{"formula": "NaBa₃TaO₆", "sg": "R3̄c, no. 167", "xc": "DFT-r2SCAN", "D_calc [g cm⁻³]": 6.47, "decomposition energy (negative if stable) [meV/atom]": -69, "energy of cohesion [eV atom⁻¹]": 5.91}